At the rev-vdW-DF2 level, Pt(CH₂CHCH₂)₂* + H* -> Pt(CH₂CHCH₂)* + CH₃CHCH₂* on Pt (111) (remark: the saddle is only one stage's, and another may be higher; DFT didn't follow the whole path) shows a Pt-C bond length in the transition state (breaking bond) of 2.16 Å, a r(C···H) of the newly forming bond in the transition structure of 1.48 Å, an imaginary frequency of the transition state (magnitude, rigid slab) of 911 1/cm, a transition-state net Bader charge of the adsorbate of 0.39 e and a ZPE correction to E_a,fwd of 0.02 eV.